Calculated properties

N on As's site with added H near the interface of Al2O3 on As-terminated In0.5Ga0.5As(001) (in the In₀.₅Ga₀.₅As, 3.8 Å away from interface 1 with Al₂O₃, top (001) face, arsenic termination) was studied in HISS (remark: one site in one model; includes a wider rearrangement of the stack; the same calculation in HSE06 missed its lab check), where its ε(+1/-1) − E_VBM, In₀.₅Ga₀.₅As equals 0.83 eV.
Within TASK, an In vacancy near the heterointerface of In₀.₅Ga₀.₅As grown pseudomorphically on InP(001) (depth 6.7 Å in InP from interface 1, 4 P nearest neighbours) (remark: one site in one model; a metastable level in HSE06; the same calculation in HSE06 missed its lab check) is found to have an ε(-2/-3) − E_VBM, In₀.₅Ga₀.₅As of 0.40 eV.